hybrid DFT (HSE06) predicts that threefold-coordinated Si atom bonded to two Si and one O, close to the HfO2/Si(001) interface (0.4 Å into the Si from interface 1, the upper (001) face of Si against HfO2, total charge 0, reaction: Si-H + NH3 → Si-NH2 + H2) (remark: one path at one site in one model; the products have a lower arrangement; not checked against measurements) has an energy of the final state relative to the neutral passivated site alone and NH3 in the gas of 0.42 eV.

HISS gives threefold-coordinated Ge atom bonded to two Ge and one O, close to the GeO2/Ge(001) interface (0.9 Å into the Ge from interface 1, total charge 0, reaction: Ge-H + NH3 → Ge-NH2 + H2) (remark: one path at one site in one model; the bonds that change differ from those named; an end point may not be fully relaxed; may include a change elsewhere in the stack; not checked against measurements) an energy of the final state relative to the neutral passivated site alone and NH3 in the gas of 0.25 eV.